According to PBEsol+DMFT, the (100) facet of Ag1 Pd8 in I4/mmm (8.3-Å-thick slab) has a largest long-lived d-shell local moment in the paramagnetic state of 0.157 Bohr magnetons, a largest instantaneous d-shell magnetic moment of 0.721 Bohr magnetons and a QP mass enhancement of 1.284.
According to PBEsol+DMFT, Mn substituting for Fe (site 2 of 3) in Fe7Ni in P4/mmm (1 in 28) has a largest long-lived d-shell local moment in the paramagnetic state of 0.956 Bohr magnetons and a largest instantaneous d-shell magnetic moment of 2.193 Bohr magnetons.